According to PET-OMAD-S (machine-learned potential), PdAuSn8 [C222] (-3% biaxial strain in the (100) plane) has an energy difference ΔE with respect to the unstrained lattice of 12.51 meV atom⁻¹ and a half-trace of the in-plane stress tensor (compression negative) of -2.957 GPa.
According to WC, Cd2AsCl [R3m] (+2.4% biaxial strain in the (0001) plane) has an energy difference ΔE with respect to the unstrained lattice of 9.682 meV atom⁻¹ and a half-trace of the in-plane stress tensor (compression negative) of 2.266 GPa.
At the PET-MAD-S 1.6 (machine-learned potential) level, an ultrathin sheet of molybdenum diselenide (+0.5% uniaxial strain along a shortest lattice vector) shows an energy difference ΔE with respect to the unstrained lattice of 0.223 meV atom⁻¹ and a uniaxial stress (tension positive) of 0.465 N/m.
According to GFN1-xTB (tight binding), 3R-MoSSe [R3m, #160] (-3% biaxial strain in the (0001) plane) (remark: doubtful: it relaxed to a cell whose proportions differ from the given one's by over 8%) has an energy difference ΔE with respect to the unstrained lattice of 18.75 meV atom⁻¹ and a half-trace of the in-plane stress tensor (compression negative) of -5.673 GPa.
According to DFT-PBEsol, Ti₂LaKO₆ [I4̄2m, #121] (+1.5% biaxial strain in the (001) plane) has an energy difference ΔE with respect to the unstrained lattice of 5.421 meV atom⁻¹ and a half-trace of the in-plane stress tensor (compression negative) of 4.853 GPa.
At the DFT-PBEsol level, an ultrathin sheet of tungsten ditelluride (-1.6% uniaxial strain in its plane, at right angles to a shortest lattice vector) shows an energy difference ΔE with respect to the unstrained lattice of 2.977 meV atom⁻¹ and a uniaxial stress (tension positive) of -1.633 N/m.
According to DFT-r2SCAN, BaPCl [Cc, #9] (-1% biaxial strain in the (001) plane) has an energy difference ΔE with respect to the unstrained lattice of 1.123 meV atom⁻¹ and a half-trace of the in-plane stress tensor (compression negative) of -0.508 GPa.
At the PET-OMat-S (machine-learned potential) level, IrRuSi₄ [P4/mmm, #123] (+2% biaxial strain in the (110) plane, other dimensions held) (remark: doubtful: it relaxed to a cell whose proportions differ from the given one's by over 8%) shows an energy difference ΔE with respect to the unstrained lattice of 15.26 meV atom⁻¹ and a half-trace of the in-plane stress tensor (compression negative) of 7.497 GPa.
At the SevenNet-0 (machine-learned potential) level, Sn₃SiO₈ [Cmmm, #65] (+1% uniaxial strain along [001]) shows an energy difference ΔE with respect to the unstrained lattice of 1.053 meV atom⁻¹ and a σ (uniaxial, tension positive) of 2.955 GPa.
According to DFT-PBEsol, vacancy-ordered double perovskite cesium platinum iodide (+1.6% biaxial strain in the (111) plane) has an energy difference ΔE with respect to the unstrained lattice of 1.349 meV atom⁻¹ and a half-trace of the in-plane stress tensor (compression negative) of 0.329 GPa.
According to WC, ZnMgSe₂ [P4/mmm, #123] (+6.75% shear strain between [110] and [001]) has an energy difference ΔE with respect to the unstrained lattice of 10.77 meV atom⁻¹ and a shear stress component of 2.549 GPa.
According to DFT (LDA), MgZn3O4 [P3m1] (+4.5% uniaxial strain along [0001]) has an energy difference ΔE with respect to the unstrained lattice of 10.84 meV atom⁻¹ and a σ (uniaxial, tension positive) of 7.117 GPa.
According to MEAM (force field), Co₆FeMn [P4/mmm, #123] (-0.8% uniaxial strain along [110]) has an energy difference ΔE with respect to the unstrained lattice of 0.515 meV atom⁻¹ and a σ (uniaxial, tension positive) of -1.852 GPa.
According to bond-order (force field), ZnCd₂Te₃ [Imm2, #44] (-0.75% uniaxial strain along [001]) has an energy difference ΔE with respect to the unstrained lattice of 0.199 meV atom⁻¹ and a σ (uniaxial, tension positive) of -0.269 GPa.
At the DFT-PBE level, cubic BaSnO3 [Pm-3m] (+1.2% biaxial strain in the (110) plane) shows an energy difference ΔE with respect to the unstrained lattice of 3.448 meV atom⁻¹ and a half-trace of the in-plane stress tensor (compression negative) of 3.276 GPa.
At the PBE+D3 level, InAg₂Mg [Fm3̄m, #225] (-4.5% uniaxial strain along [111]) (remark: doubtful) shows an energy difference ΔE with respect to the unstrained lattice of 16.46 meV atom⁻¹.
At the DFT-PBEsol level, a sheet of Sn2SeTe (+1% biaxial strain in its plane) shows an energy difference ΔE with respect to the unstrained lattice of 2.211 meV atom⁻¹ and a mean normal membrane stress (tension positive) of 0.746 N/m.
According to DFT-PBE, AlGaO₃ [R3̄, #148] (-3% uniaxial strain along [11-20]) has an energy difference ΔE with respect to the unstrained lattice of 8.419 meV atom⁻¹ and a σ (uniaxial, tension positive) of -9.462 GPa.
At the DFT-PBE level, GaIn₃Se₄ [I422, #97] (-2.4% biaxial strain in the (110) plane) shows an energy difference ΔE with respect to the unstrained lattice of 5.839 meV atom⁻¹ and a half-trace of the in-plane stress tensor (compression negative) of -1.482 GPa.
According to DFT-PBEsol, Sn₂PbBaO₆ [P4/mmm, #123] (+2.4% shear strain between [100] and [001]) has an energy difference ΔE with respect to the unstrained lattice of 2.116 meV atom⁻¹ and a shear stress component of 2.039 GPa.
At the DFT-PBEsol level, theta-Al2O3 [C2/m] (-1.5% biaxial strain in the (001) plane) shows an energy difference ΔE with respect to the unstrained lattice of 4.979 meV atom⁻¹ and a half-trace of the in-plane stress tensor (compression negative) of -5.562 GPa.
At the DFT (LDA) level, ilmenite-type cadmium titanate (+1% biaxial strain in the (0001) plane) shows an energy difference ΔE with respect to the unstrained lattice of 2.558 meV atom⁻¹ and a half-trace of the in-plane stress tensor (compression negative) of 3.553 GPa.
According to SevenNet-0 (machine-learned potential), ZrAl₄C₄ [P3̄m1, #164] (-3% uniaxial strain along [1-100]) has an energy difference ΔE with respect to the unstrained lattice of 8.325 meV atom⁻¹ and a σ (uniaxial, tension positive) of -7.324 GPa.
At the rigid-ion Morse (force field) level, SnGeO₄ [P2/c, #13] (-2.4% biaxial strain in the (100) plane) shows an energy difference ΔE with respect to the unstrained lattice of 16.43 meV atom⁻¹ and a half-trace of the in-plane stress tensor (compression negative) of -10.76 GPa.
According to DFT-PBE, orthorhombic tridymite (silica) [C222₁, #20] (+2% uniaxial strain along [010], other dimensions held) has an energy difference ΔE with respect to the unstrained lattice of 1.199 meV atom⁻¹ and a σ (uniaxial, tension positive) of 1.554 GPa.
At the PET-OMAD-S (machine-learned potential) level, Ge₃Si [P6̄m2, #187] (-1% uniaxial strain along [0001]) shows an energy difference ΔE with respect to the unstrained lattice of 0.887 meV atom⁻¹ and a σ (uniaxial, tension positive) of -1.349 GPa.
At the EAM (force field) level, AlAg [P6̄m2, #187] (+0.8% biaxial strain in the (0001) plane) (remark: doubtful: it relaxed to a cell whose proportions differ from the given one's by over 8%) shows an energy difference ΔE with respect to the unstrained lattice of 1.327 meV atom⁻¹ and a half-trace of the in-plane stress tensor (compression negative) of 1.533 GPa.
According to PBE+D3(BJ), BiSbTe₂ [P3m1, #156] (+1.2% uniaxial strain along [1-100]) has an energy difference ΔE with respect to the unstrained lattice of 0.613 meV atom⁻¹ and a σ (uniaxial, tension positive) of 0.507 GPa.
According to MACE-MPA-0 (machine-learned potential), WVN₂ [Imm2, #44] (+0.8% uniaxial strain along [001]) has an energy difference ΔE with respect to the unstrained lattice of 0.803 meV atom⁻¹ and a σ (uniaxial, tension positive) of 3.417 GPa.
According to PET-MAD-S 1.6 (machine-learned potential), GeSi3O8 [C2] (+4.5% biaxial strain in the (001) plane) has an energy difference ΔE with respect to the unstrained lattice of 9.832 meV atom⁻¹ and a half-trace of the in-plane stress tensor (compression negative) of 2.267 GPa.
At the EAM (force field) level, MoW₄ [R3̄m, #166] (-1% biaxial strain in the (0001) plane) shows an energy difference ΔE with respect to the unstrained lattice of 5.367 meV atom⁻¹ and a half-trace of the in-plane stress tensor (compression negative) of -5.454 GPa.
According to DFT-r2SCAN, PdNi3Si4 [Pm] (+3.6% uniaxial strain along [001], other dimensions held) (remark: doubtful) has an energy difference ΔE with respect to the unstrained lattice of 12.01 meV atom⁻¹.